Computed values

rutile TiO2 in P42/mnm, vanadium (V, which isn't a vacancy) on Ti's site, net spin 1 μB at charge 0 and 2 μB at charge -1
functional: HISS
remark: depends on the cell's size; such values missed their lab check
photon energy of vertical emission on electron capture at charge 0, if radiative: 0.47 eV
vertical optical transition energy for electron ionization at q = -1: 2.99 eV

aqueous hydrolysis of the silicon–nitrogen bond by H2O in silicon nitride modeled as the Si(NH2)2(OH)-NHSiH3 cluster, 1 further explicit water, in pure water, associative path
functional: ωB97M-V/C-PCM//B3LYP-D4
remark: this method missed its lab check
G(reactant complex) − G(separated reactants) at 25 °C: 11.5 kJ mol⁻¹
ΔG‡(TS1) relative to separated reactants (Si–O formation + 2 H transfers, 25 °C): 80.7 kJ mol⁻¹
free-energy difference at 25 °C (first intermediate, an adduct, minus separated reactants): 0.0 kJ mol⁻¹
ΔG(IM2) relative to isolated reactants (adduct, T = 25 °C): 58.8 kJ mol⁻¹
ΔG(INT3, adduct) vs. separated reactants at 25 °C: 45.8 kJ mol⁻¹
ΔG‡ of TS4 (Si–N bond scission) measured from the separated reactants at 25 °C: 50.6 kJ mol⁻¹

amorphous multicomponent oxide with In, Ga and Zn cations in a mole ratio of 2:1:1, In atom (bonded to 6 O at 2.10 to 2.23 Å), pristine, quenched model 8
functional: LAK on r2SCAN geometries
remark: such values missed their lab check, which had only other elements; a learned potential made the glass
¹¹⁵In quadrupole coupling C_Q (eQV_zz/h): -90 MHz

O vacancy near the interface of SiO2 on Si0.5Ge0.5(001) strained to Si, 5.7 Å into the amorphous SiO2 from interface 1, total charge 0, reaction: Si-Si + H2 → Si-H + H-Si
functional: r²SCAN
remark: one path at one site in one model; the reactants have a lower arrangement; not checked against measurements
energy change from the isolated neutral site and gaseous H2 to the initial state: 0.56 eV

amorphous multicomponent oxide with In, Ga and Zn cations in a mole ratio of 10:1:1, O atom (bonded to 2 In, 1 Ga and 1 Zn at 1.87 to 2.26 Å), pristine, quenched model 7
functional: r2SCAN with semicore states
remark: such values missed their lab check; a learned potential made the glass
oxygen-17 quadrupolar coupling C_Q: -1.18 MHz

tetragonal TiTaN2 in I41/amd, neutral vacancy on the Ti sublattice, referenced to elemental Ti
functional: r²SCAN
remark: not checked against measurements; the real crystal is probably full of vacancies, unlike this ideal one
formation energy E_f: 0.96 eV

amorphous multicomponent oxide with In, Ga and Zn cations in a mole ratio of 1:1:4, O atom (bonded to 2 In and 2 Zn; 3.26 Å from the defect) at an O vacancy holding one H (charge -1; as H on metal; the missing O was bonded to 1 In and 3 Zn; nearest metals Zn at 1.7 Å, Zn at 1.9 Å, Zn at 2.0 Å, In at 2.4 Å and Zn at 3.6 Å)
functional: LAK on r2SCAN geometries
remark: such values missed their lab check; a learned potential made the glass; it may ionize in a larger cell; metals trap two of the electrons, and in HSE06 such forms are almost never as stable as charge +1; includes a lasting rearrangement of the glass
oxygen-17 quadrupolar coupling C_Q: -1.73 MHz

tetragonal tantalum trialuminide in I4/mmm, D0_22 structure, biaxial tension in (100) with ε₁₁ = ε₂₂, σ₃₃ = 0 along the plane normal
functional: r²SCAN
average in-plane true stress at 0.8% biaxial strain: 2.31 GPa
average in-plane true stress at 2% biaxial strain: 5.44 GPa
average in-plane true stress at 4% biaxial strain: 9.90 GPa
average in-plane true stress at 6% biaxial strain: 13.3 GPa
average in-plane true stress at 8% biaxial strain: 15.7 GPa